| Compound | Space group | Case | Theory | Configurational energy relative to the ordered R3m structure containing 14% unlike pairs [meV/atom] |
|---|---|---|---|---|
| Zn₇S₄Se₃ | R3m, no. 160 | R3m atomic arrangement with 29% mixed pairs | DFT-PBEsol | 0.094 |